HSE06 (relaxed in HSE06) gives H_O (one H on an O site) in amorphous In-Ga-Mg oxide with In:Ga:Mg = 1:1:1 (remark: a learned potential made the glass; not checked against measurements) a standard deviation over sites of the reaction energy per H of filling the vacancy from H2 gas (charge 0 when empty and +1 when filled, Fermi level at the conduction band minimum) of 0.45 eV and a standard deviation over sites of the reaction energy per H of filling the vacancy from H2 gas (charge +2 when empty and +1 when filled, Fermi level at the conduction band minimum) of 0.46 eV.